Task: estimate the DFT-r2SCAN result for the (102) surface of Hf2Zn (space group I4/mmm).
Answer: surface energy γ 2.0 J m-2